Calculated properties

## tetragonal Ti2WIn [P4/mmm]
r2SCAN results
plasma frequency: 3.78 eV
r.m.s. Fermi speed: 3.95 ×10⁵ m/s
product of electrical resistivity ρ and carrier mean free path λ: 15.0 ×10⁻¹⁶ Ω m²
ħω_p,min: 3.48 eV
ωp,max: 3.92 eV
best-axis ρλ: 14.8 ×10⁻¹⁶ Ω m²

## cubic Ta6RhPt [Pm-3]
r2SCAN results
real permittivity ε′ at 633 nm: 1.3
imaginary dielectric function ε2(633 nm): 38

## monoclinic KMgCrSe3 [P21/m]
r2SCAN+rVV10 results
minimum Mg–Se interatomic distance: 2.46 angstrom
minimum Cr–Se interatomic distance: 2.48 angstrom
minimum K–Se interatomic distance: 3.25 angstrom

## orthorhombic K3PuSi2O7 [Cmcm]
r2SCAN+U results
calculated minimum direct band gap: 1.76 eV
calculated E_gap with SO coupling: 1.29 eV

## RbPb2IO6 [P21/c]
r2SCAN shifted to the HSE06 gap results
refractive index at 589 nm nearly normal to the ab plane: 2.08
real part of the refractive index for E ∥ b at 589 nm: 2.09
index of refraction at 589 nm along a principal axis tilted 4° from a: 2.13

## Fe8Sn [I4/mmm]
r2SCAN results
ρλ figure of merit along the worst transport axis: 11.7 ×10⁻¹⁶ Ω m²
transport spin polarization Pt: 70 %

## triclinic C12H12N4O4Zn [P-1]
r2SCAN+rVV10 results
main component Vzz of the EFG tensor at Zn: -2.80 ×10²¹ V/m²
electric field gradient asymmetry η at the zinc nucleus: 0.87
absolute value of eQV_zz/h at the zinc nucleus: 8.26 MHz
highest Zn NQR frequency: 2.23 MHz

## tetragonal BaBr2F8 [I-4]
HSE06 results
calculated minimum direct band gap: 5.24 eV
calculated E_gap with SO coupling: 5.19 eV